| Crystal | System | Method | Remark | Bader charge of Cu (ground state) [e] | Bader charge of Cu (with the core hole, counting its charge) [e] |
|---|---|---|---|---|---|
| pristine Cu(111) | surface Cu atom (bonded to 9 Cu, and to C and Cr of the adsorbate; level with the adsorbate-free surface's top heavy atom; one of 2 alike) beside reacted Cr(CO)6 (split into C5CrO5 (on Cu) and CO (on Cu)), coverage 1.14 × 10¹⁴ cm⁻² | r²SCAN on r²SCAN+rVV10 geometries | other products may be lower | -0.03 | 0.48 |